DFT results

r²SCAN+rVV10 predicts that the (01-12) surface of Li2HoYTe4 [P-3m1] has an E_surf of 0.58 J/m^2.